First-principles data

Crystal	Symmetry	Method	Electronic density of states at the Fermi level N(E_F) [per eV per atom]
Al2ZnSr6	Immm	r²SCAN	0.65
Os2BiO6	C2/c	r²SCAN	0.31
ReUC2	Pnma	r²SCAN	0.48
Pt3Sb2	P-3m1	r²SCAN	0.40
Ni4HfP2	P42/mnm	r²SCAN	0.77
Zn5TaTi4	P4/mmm	r²SCAN	0.48
Au3Pd4Fe	P4/mmm	r²SCAN	0.48
BaPt4Zn6	P-6m2	r²SCAN	0.36